According to r²SCAN, vacancy-trapped argon in iridium [No. 225] (Ar coordinated by 12 Ir) has a shortest Ar-Ir interatomic distance of 2.80 angstrom and a distance from Ar to the nearest ideal Ir lattice site (vacant) of 0.00 angstrom.